WC run on Tl4AgInH8 in Cmmm, on the lattice of Cs4AgInH8 finished: near-Fermi-level density of states (DOS, window half-width ≈ 0.4 eV) = 0.218 states/eV per atom
GGA-PBEsol run on orthorhombic MgZnSiO4 in Imma, no. 74, -1.2% axial strain in the [010] direction finished: volume = 9.5 Å³/atom
LDA run on rhombohedral ordered Ba0.5Sr0.5O in R-3m, no. 166, strained +0.75% in shear between [0001] and [11-20] finished: calculated band gap = 2.27 eV
GGA-PBEsol run on cubic CaTaO3 in Pm-3m, no. 221 finished: volume = 12.7 Å³/atom
rev-vdW-DF2 run on rhombohedral graphite (carbon) in R-3m, no. 166, ε_biax = +2% in the (0001) plane finished: lowest zone-center optical phonon frequency (negative if imaginary) = 851.5 cm⁻¹
GGA-PBE run on trigonal In6SbAs5 in P3m1, no. 156, -3% strain along [0001], no Poisson relaxation finished: strain energy Es = 8.217 meV/atom, uniaxial stress (+ tensile, − compressive) = -2.855 GPa
GGA-PBEsol run on Mg2ZnO3 in P-3m1, -2% uniaxial strain along [0001] finished: lowest zone-center optical phonon frequency (negative if imaginary) = 149.5 cm⁻¹
GGA-PBE run on monoclinic ordered Mg0.5Cd0.25Zn0.25O in Pm, no. 6, ε_biax = +1.6% in the (001) plane finished: harmonic mean of the directional hole effective masses = 0.821 m₀, strain energy Es = 3.010 meV/atom, average in-plane stress (tensile positive) = 2.427 GPa
r²SCAN run on gamma-Si3N4 in Fd-3m, -1.5% biaxial strain in the (001) plane finished: average electron effective mass = 0.38 m₀; vs experiment: Si3N4 (amorphous): electron mass = 0.5 m_e (film, approximate value)
GGA-PBEsol run on zincblende Si0.5Ge0.5 in F-43m, no. 216 finished: volume = 21.2 Å³/atom
RPBE run on brookite (titanium(IV) oxide), ε_biax = -0.5% in the (001) plane finished: average electron effective mass = 1.49 m₀; vs experiment: unstrained TiO2 (anatase, I41/amd): electron mass = 1 m_e (single crystal)
GGA-PBE run on HfVS4, sheet, +1.6% uniaxial strain in its plane, at right angles to a shortest lattice vector, other dimensions held finished: work function = 5.97 eV